Computed values

amorphous TiO$_2$ with 4.1 OH per 100 Å² of surface, tricarbonyl(trimethylenemethane)ruthenium adsorbed on a full inhibitor layer of 3-hexyne (bound by hexyne + H* → C6H11*; 2.7 per nm²), 1.46 nm² periodic slab model by r2SCAN+rVV10 (remark: one patch of a glass that a learned potential made) -> shortest distance from the molecule's C to an inhibitor's H 2.69 Å, height of the precursor's Ru above the undisturbed layer's top heavy atom 1.6 Å, net Bader charge of the adsorbed molecule -0.01 e
wurtzite AlN (space group P63mc), C on Al's site, charge -2, spin 1/2, about Cs symmetry, nucleus: Al with 4 N at 1.83 to 1.91 Å, 4.39 Å from the atom with the most spin by r2SCAN on HSE06 geometries (remark: this charge is never the stable one) -> quadrupole coupling eQVzz/h of ²⁷Al 3.35 MHz, net spin on the atom (in its Voronoi cell) 0.003 electrons